DFT results

r²SCAN + SOC run on Sr3Ta2O8 (space group R-3m), holes finished: 900 K Seebeck coefficient when doped to 1e+18 carriers per cubic centimeter = 861 uV/K, 900 K Seebeck coefficient when doped to 1e+19 carriers per cubic centimeter = 663 uV/K, 900 K Seebeck coefficient when doped to 1e+20 carriers per cubic centimeter = 464 uV/K, 900 K Seebeck coefficient when doped to 1e+21 carriers per cubic centimeter = 266 uV/K
HSE06 + SOC run on NbS4Tl3 (space group I-43m, #217), positive charge carriers (holes) finished: 900 K Seebeck coefficient when doped to 1e+18 carriers per cubic centimeter = 775 uV/K, 900 K Seebeck coefficient when doped to 1e+19 carriers per cubic centimeter = 576 uV/K, 900 K Seebeck coefficient when doped to 1e+20 carriers per cubic centimeter = 378 uV/K, 900 K Seebeck coefficient when doped to 1e+21 carriers per cubic centimeter = 184 uV/K
HSE06 + SOC run on BaInTaO5 (space group C2/c), holes finished: 900 K Seebeck coefficient when doped to 1e+18 carriers per cubic centimeter = 784 uV/K, 900 K Seebeck coefficient when doped to 1e+19 carriers per cubic centimeter = 586 uV/K, 900 K Seebeck coefficient when doped to 1e+20 carriers per cubic centimeter = 388 uV/K, 900 K Seebeck coefficient when doped to 1e+21 carriers per cubic centimeter = 190 uV/K
HSE06 + SOC run on N6Na3O12Rh (space group R-3m, #166), n-type carriers (remark: The electrons are so heavy that they may hop rather than move in bands, which the calculation assumes) finished: 900 K Seebeck coefficient when doped to 1e+18 carriers per cubic centimeter = -855 uV/K, 900 K Seebeck coefficient when doped to 1e+19 carriers per cubic centimeter = -656 uV/K, 900 K Seebeck coefficient when doped to 1e+20 carriers per cubic centimeter = -458 uV/K, 900 K Seebeck coefficient when doped to 1e+21 carriers per cubic centimeter = -258 uV/K
HSE06 + SOC run on Na4Ti5O12 (space group C2/m), holes finished: 900 K Seebeck coefficient when doped to 1e+18 carriers per cubic centimeter = 842 uV/K, 900 K Seebeck coefficient when doped to 1e+19 carriers per cubic centimeter = 644 uV/K, 900 K Seebeck coefficient when doped to 1e+20 carriers per cubic centimeter = 446 uV/K, 900 K Seebeck coefficient when doped to 1e+21 carriers per cubic centimeter = 254 uV/K
HSE06 + SOC run on IrPTe (space group Pbca, #61), positive charge carriers (holes) finished: 900 K Seebeck coefficient when doped to 1e+18 carriers per cubic centimeter = 703 uV/K, 900 K Seebeck coefficient when doped to 1e+19 carriers per cubic centimeter = 505 uV/K, 900 K Seebeck coefficient when doped to 1e+20 carriers per cubic centimeter = 307 uV/K, 900 K Seebeck coefficient when doped to 1e+21 carriers per cubic centimeter = 119 uV/K
HSE06 + SOC run on Ag2HgSeSiTe3 (space group Cm, #8), positive charge carriers (holes) finished: 900 K Seebeck coefficient when doped to 1e+18 carriers per cubic centimeter = 502 uV/K, 900 K Seebeck coefficient when doped to 1e+19 carriers per cubic centimeter = 398 uV/K, 900 K Seebeck coefficient when doped to 1e+20 carriers per cubic centimeter = 227 uV/K, 900 K Seebeck coefficient when doped to 1e+21 carriers per cubic centimeter = 108 uV/K
r²SCAN + SOC run on Ba2GeS4 (space group Pnma, #62), positive charge carriers (holes) finished: 900 K Seebeck coefficient when doped to 1e+18 carriers per cubic centimeter = 755 uV/K, 900 K Seebeck coefficient when doped to 1e+19 carriers per cubic centimeter = 557 uV/K, 900 K Seebeck coefficient when doped to 1e+20 carriers per cubic centimeter = 360 uV/K, 900 K Seebeck coefficient when doped to 1e+21 carriers per cubic centimeter = 172 uV/K
r²SCAN + SOC run on DyIr3B2 (space group P6/mmm), holes (remark: The undoped crystal's own electrons and holes change the coefficient by 10 μV/K or more up to 10²¹ per cm³ at 300 K, up to 10²¹ at 600 K and up to 10²¹ at 900 K, and the second set's often at heavier doping and lower temperature too. Those values, of which some even have their sign reversed, hang on the overlap, and on giving electrons and holes the same relaxation time. r2SCAN can close a real gap. In the DFT code and without spin-orbit coupling, HSE06 gives these bands no gap) finished: 900 K Seebeck coefficient when doped to 1e+18 carriers per cubic centimeter = -28 uV/K, 900 K Seebeck coefficient when doped to 1e+19 carriers per cubic centimeter = -28 uV/K, 900 K Seebeck coefficient when doped to 1e+20 carriers per cubic centimeter = -28 uV/K, 900 K Seebeck coefficient when doped to 1e+21 carriers per cubic centimeter = -28 uV/K
HSE06 + SOC run on O8Ti3Zn2 (space group C2/m, #12), n-type carriers finished: 900 K Seebeck coefficient when doped to 1e+18 carriers per cubic centimeter = -729 uV/K, 900 K Seebeck coefficient when doped to 1e+19 carriers per cubic centimeter = -531 uV/K, 900 K Seebeck coefficient when doped to 1e+20 carriers per cubic centimeter = -336 uV/K, 900 K Seebeck coefficient when doped to 1e+21 carriers per cubic centimeter = -162 uV/K
HSE06 + SOC run on GeIn2N4Zn (space group I-42m, #121), positive charge carriers (holes) finished: 900 K Seebeck coefficient when doped to 1e+18 carriers per cubic centimeter = 785 uV/K, 900 K Seebeck coefficient when doped to 1e+19 carriers per cubic centimeter = 587 uV/K, 900 K Seebeck coefficient when doped to 1e+20 carriers per cubic centimeter = 390 uV/K, 900 K Seebeck coefficient when doped to 1e+21 carriers per cubic centimeter = 206 uV/K
HSE06 + SOC run on Ba3Nb2O2(PO4)4 (space group P-1), electrons (remark: The electrons are so heavy that they may hop rather than move in bands, which the calculation assumes) finished: 900 K Seebeck coefficient when doped to 1e+18 carriers per cubic centimeter = -781 uV/K, 900 K Seebeck coefficient when doped to 1e+19 carriers per cubic centimeter = -583 uV/K, 900 K Seebeck coefficient when doped to 1e+20 carriers per cubic centimeter = -384 uV/K, 900 K Seebeck coefficient when doped to 1e+21 carriers per cubic centimeter = -177 uV/K